DFT results

We ran r2SCAN+U on PbNi3(P2O7)2 (P21/c) and found that its max. atomic-sphere spin moment ms is 1.74 Bohr magnetons, its avg. spin splitting (VBM − 1 eV to VBM) is 0.016 eV, its mean spin splitting ⟨ΔEs⟩ of the empty bands (lowest 1 eV) is 0.007 eV and its min E(other magnetic orders) − min E(altermagnetic orders) is 0.7 meV per magnetic atom.
When U2Ni12P7 (P-6) is calculated with r2SCAN, the max. atomic-sphere spin moment ms is 2.08 Bohr magnetons.
When Hf4Mn3Ni (P2/m) is calculated with r2SCAN, the max. atomic-sphere spin moment ms is 3.44 Bohr magnetons.
When AuCu3-type USn3 is calculated with r2SCAN, the max. atomic-sphere spin moment ms is 2.49 Bohr magnetons.
When AuIn2PuO8 (C2/m) is calculated with r2SCAN+U, the max. atomic-sphere spin moment ms is 1.09 Bohr magnetons.
When VPd9Ga2 (P4/mmm) is calculated with r2SCAN, the max. atomic-sphere spin moment ms is 1.40 Bohr magnetons.
We ran r2SCAN+U on Np2O4F (C2/m) and found that its max. atomic-sphere spin moment ms is 2.30 Bohr magnetons.
We ran r2SCAN on HfNbMn2 (I4/mmm) and found that its max. atomic-sphere spin moment ms is 3.49 Bohr magnetons.
When Ba3BiPu2O9 (Cm) is calculated with r2SCAN+U, the max. atomic-sphere spin moment ms is 3.52 Bohr magnetons.
When NbV4Mn5 (P4/mmm) is calculated with r2SCAN, the max. atomic-sphere spin moment ms is 2.97 Bohr magnetons.
When Mn2CoRu (Imm2) is calculated with r2SCAN, the max. atomic-sphere spin moment ms is 3.52 Bohr magnetons.
When MnAu6 (P4/mmm) is calculated with r2SCAN, the max. atomic-sphere spin moment ms is 4.31 Bohr magnetons.
We ran r2SCAN+rVV10 on MnFeSe2 (P-4m2) and found that its max. atomic-sphere spin moment ms is 3.78 Bohr magnetons.
When RhCu2 (P-3m1) is calculated with r2SCAN, the max. atomic-sphere spin moment ms is 0.29 Bohr magnetons.
We ran r2SCAN+rVV10 on Li2Tl2PaSe4 (C2/m) and found that its max. atomic-sphere spin moment ms is 0.97 Bohr magnetons.
When La2ScTiS6 (P21/c) is calculated with r2SCAN, the max. atomic-sphere spin moment ms is 0.71 Bohr magnetons and the min E(other magnetic orders) − min E(altermagnetic orders) is -6.3 meV per magnetic atom.
When MnAl2 (Cmcm) is calculated with r2SCAN, the max. atomic-sphere spin moment ms is 2.96 Bohr magnetons.
When Cu2AsO5 (Cmcm) is calculated with r2SCAN, the max. atomic-sphere spin moment ms is 0.77 Bohr magnetons and the min E(other magnetic orders) − min E(altermagnetic orders) is -41 meV per magnetic atom.
We ran r2SCAN+U on Co3NbO8 (Cc) and found that its max. atomic-sphere spin moment ms is 1.02 Bohr magnetons, its avg. spin splitting (VBM − 1 eV to VBM) is 0.023 eV, its mean spin splitting ⟨ΔEs⟩ of the empty bands (lowest 1 eV) is 0.049 eV and its min E(other magnetic orders) − min E(altermagnetic orders) is 0.0 meV per magnetic atom.
When ScTiSb (I4/mmm) is calculated with r2SCAN, the max. atomic-sphere spin moment ms is 1.08 Bohr magnetons and the min E(other magnetic orders) − min E(altermagnetic orders) is -72 meV per magnetic atom.
When Ni2GaSeS2 (P1) is calculated with r2SCAN, the max. atomic-sphere spin moment ms is 1.16 Bohr magnetons and the min E(other magnetic orders) − min E(altermagnetic orders) is -13 meV per magnetic atom.
When CuBr2·4H2O (P21/c) is calculated with r2SCAN+U+rVV10, the max. atomic-sphere spin moment ms is 0.63 Bohr magnetons and the min E(other magnetic orders) − min E(altermagnetic orders) is -3.2 meV per magnetic atom.
We ran r2SCAN on MoFeP (P21/m) and found that its max. atomic-sphere spin moment ms is 1.50 Bohr magnetons.
When Rb2LaCeTe4 (P2/m) is calculated with r2SCAN+rVV10, the max. atomic-sphere spin moment ms is 1.05 Bohr magnetons.